{"compound": "Si(100)-(2×1), with one H on each dimer atom", "system": "dichlorobis(cyclopentadienyl)hafnium adsorbed, 1.18 nm² cell", "method": "transition-state theory on HSE06-D3(BJ)//r2SCAN+rVV10", "remark": "not checked against measurements", "log10 k_des (k_des in s⁻¹) for desorption of the intact molecule at 150 °C": 9.9, "log10 k_des (k_des in s⁻¹) for desorption of the intact molecule at 250 °C": 11.4, "log10 k_des (k_des in s⁻¹) for desorption of the intact molecule at 350 °C": 12.3, "log10 k_des (k_des in s⁻¹) for desorption of the intact molecule at 450 °C": 13.0}